Simulation summary

[r²SCAN+U shifted to the HSE06 gap] CeSmO2Cl2 in P4mm (remark: 4f levels left out): E_onset (direct absorption, α = 1/μm) = 5.23 eV, computed blueshift of the absorption onset from the bandgap = 1.83 eV, E_onset (direct absorption, α = 10/μm) = 7.31 eV, optical absorption coefficient for vertical transitions at a wavelength of 589 nm = 0.00 per μm, maximum theoretical PV efficiency for a 0.5-micrometer-thick absorber (direct absorption only) = 0.1 %
[r²SCAN+U shifted to the HSE06 gap] monoclinic MgNi₂(SeO₃)₂Cl₂ in C2/m, No. 12: E_onset (direct absorption, α = 1/μm) = 4.74 eV, computed blueshift of the absorption onset from the bandgap = 0.13 eV, E_onset (direct absorption, α = 10/μm) = 5.05 eV, optical absorption coefficient for vertical transitions at a wavelength of 589 nm = 0.00 per μm, maximum theoretical PV efficiency for a 0.5-micrometer-thick absorber (direct absorption only) = 0.0 %
[r²SCAN shifted to the HSE06 gap] monoclinic Pr₅As₂O₁₀Cl in C2/m, No. 12 (remark: 4f levels left out): E_onset (direct absorption, α = 1/μm) = 4.55 eV, computed blueshift of the absorption onset from the bandgap = 0.12 eV, E_onset (direct absorption, α = 10/μm) = 5.00 eV, optical absorption coefficient for vertical transitions at a wavelength of 589 nm = 0.00 per μm, maximum theoretical PV efficiency for a 0.5-micrometer-thick absorber (direct absorption only) = 0.0 %
[r²SCAN+U shifted to the HSE06 gap] K2MnP2O7 in P21/c: E_onset (direct absorption, α = 1/μm) = 6.71 eV, computed blueshift of the absorption onset from the bandgap = 0.93 eV, E_onset (direct absorption, α = 10/μm) = 7.89 eV, optical absorption coefficient for vertical transitions at a wavelength of 589 nm = 0.00 per μm, maximum theoretical PV efficiency for a 0.5-micrometer-thick absorber (direct absorption only) = 0.0 %